First-principles data

crystal & system & functional & remark & minimum C(molecule)–Ru(surface) distance [Å] & h(Ru) of the precursor above the uppermost heavy atom of the unperturbed layer [Å] & net Bader charge on the adsorbed molecule [e] \\
\hline
clean Ru(0001) & tricarbonyl(trimethylenemethane)ruthenium adsorbed on a full inhibitor layer of 1,2-ethanedithiol (bound by ethanedithiol → C2H5S2* + ½ H2; 3.2 per nm²), less one molecule per cell,, supercell area of 1.57 nm² & r²SCAN+rVV10 & the inhibitors move aside, over an unknown barrier & 2.07 & -1.1 & -1.70 \\